DFT results

Ru2N (ruthenium nitride) (I4_1/amd) / PET-OMAD-S (machine-learned potential) / heat of formation 0.42 eV atom⁻¹